Computed values

At the optB88-vdW//rev-vdW-DF2 level, the reaction SiCl2SiCl3* → SiCl3* + SiCl2* on Si-terminated tetragonal MoSi2(112) precovered with 3.2 CH per nm² (slab area 1.24 × 10⁻¹⁴ cm² per cell) (remark: not checked against measurements; the surface itself rearranges) shows a reaction energy with each species adsorbed separately of -0.77 eV.